Simulation summary

We ran HSE06 on SnPbCdO2Cl2 (Cm) (remark: doubtful: it includes the strain energy of another functional's geometry) and found that its energy of mixing from Sn2CdO2Cl2 and Pb2CdO2Cl2 in the C2/m structure is -2.298 meV/atom.